Compound; Symmetry; Functional; Result; experimental value
copper(II) oxide; #66; r2SCANh; "calculated least direct gap 1.98 eV; density 6.81 g/cm³; energy above competing phases 83 meV/atom"; CuO (C2/c): density = 6.5 g/cm³ (298 K)
CrMoO3; R-3; hybrid DFT (HSE06); "calculated least direct gap 2.60 eV; density 6.28 g/cm³"; -
PNTe; P-1; r2SCAN+rVV10; calculated least direct gap 0.84 eV; -
LaMnSiO5; C2/c; hybrid DFT (HSE06); "calculated least direct gap 3.88 eV; calculated band gap with spin-orbit coupling 3.66 eV"; -
Cu3FeRh4O9; #187; r2SCAN+U; calculated least direct gap 1.14 eV; -
Cu3AlO6; P-1; DFT (r2SCAN); calculated least direct gap 0.75 eV; -
CaGeO4; #2; DFT (r2SCAN); calculated least direct gap 1.26 eV; -
boron subphosphide; #64; hybrid DFT (HSE06); calculated least direct gap 3.65 eV; -
Au3HSe2O8; #12; hybrid DFT (HSE06); calculated least direct gap 2.12 eV; -
Mn2Al2O7; #2; hybrid DFT (HSE06); calculated least direct gap 3.01 eV; -
Zr3SiO8; #121; hybrid DFT (HSE06); calculated least direct gap 5.86 eV; -
Hf3BN5; #130; DFT (r2SCAN); calculated least direct gap 1.55 eV; -
Bi2O3; Pnma; hybrid DFT (HSE06); calculated least direct gap 2.95 eV; Bi2O3 (β, tetragonal, P-421c): band gap = 2.58 eV
MnFe2IrO6; P1; hybrid DFT (HSE06); "calculated least direct gap 1.70 eV; density 7.33 g/cm³"; -
Sr2PbHf6O16; #148; hybrid DFT (HSE06); "calculated least direct gap 4.85 eV; calculated band gap with spin-orbit coupling 4.74 eV; density 8.96 g/cm³; energy above competing phases 7 meV/atom"; -
CsAgF6; #148; r2SCANh; "calculated least direct gap 3.33 eV; density 4.21 g/cm³; energy above competing phases -30 meV/atom"; -
NaRuO2F2; #113; hybrid DFT (HSE06); calculated least direct gap 1.64 eV; -
SrBr2F8; #82; hybrid DFT (HSE06); calculated least direct gap 5.14 eV; -
ZrOSe; #62; hybrid DFT (HSE06); "calculated least direct gap 2.48 eV; calculated band gap with spin-orbit coupling 2.35 eV"; -
La2Sc4O9; #12; hybrid DFT (HSE06); calculated least direct gap 4.64 eV; -
Ni4Co3V9B18N18Cl32; #156; hybrid DFT (HSE06); calculated least direct gap 2.29 eV; -
KBiTc2O6; #146; hybrid DFT (HSE06); calculated least direct gap 2.68 eV; -
Cu3ZnBeO5; #105; hybrid DFT (HSE06); "calculated least direct gap 2.91 eV; density 5.64 g/cm³; energy above competing phases 48 meV/atom"; -
Ba3ZrO5; #5; DFT (r2SCAN); calculated least direct gap 4.00 eV; -